DFT results

At the GGA-PBEsol level, Fe₄CoNiPt₂ (Pmmm, No. 47) ((2,2) superlattice) shows an average distance between Ni and its 12 nearest neighbours of 2.552 angstrom.